Computed values

Task: estimate the HISS result for an N vacancy near the interface of Si3N4 on the polar faces of GaN (1.5 Å into the amorphous Si3N4 from interface 1, the Ga face, (0001), of GaN against Si3N4) (remark: one site in one model; the defect moves or rebonds away from this site; the same calculation in HSE06 missed its lab check).
Answer: +1/-1 trap level above the GaN valence band edge 2.72 eV